{"compound": "Sc6Mg2O", "space_group": "Fm-3m", "method": "r²SCAN", "V_zz at the Sc nucleus [×10²¹ V/m²]": -0.95, "(V_xx − V_yy)/V_zz at the Sc site": 0.00, "Sc NQCC (absolute value) [MHz]": 5.06, "Sc NQR frequency ν_NQR (highest line) [MHz]": 1.08, "V_zz at the Mg nucleus [×10²¹ V/m²]": 0.00, "V_zz at the O nucleus [×10²¹ V/m²]": 0.00}
{"compound": "orthorhombic CaFeTa2N4", "space_group": "Cmcm, no. 63", "method": "r²SCAN", "V_zz at the Ta nucleus [×10²¹ V/m²]": -5.78, "(V_xx − V_yy)/V_zz at the Ta site": 0.93, "Ta NQCC (absolute value) [MHz]": 443, "Ta NQR frequency ν_NQR (highest line) [MHz]": 86.2}
{"compound": "tetragonal LaTaNbIr2", "space_group": "I-4m2, no. 119", "method": "r²SCAN", "V_zz at the La nucleus [×10²¹ V/m²]": 4.80, "(V_xx − V_yy)/V_zz at the La site": 0.00, "La NQCC (absolute value) [MHz]": 23.9, "La NQR frequency ν_NQR (highest line) [MHz]": 5.13, "V_zz at the Ta nucleus [×10²¹ V/m²]": 17.7, "(V_xx − V_yy)/V_zz at the Ta site": 0.00}
{"compound": "orthorhombic Y2Ni5Si3", "space_group": "Ibam, no. 72", "method": "r²SCAN", "V_zz at the Y nucleus [×10²¹ V/m²]": 0.98, "(V_xx − V_yy)/V_zz at the Y site": 0.58}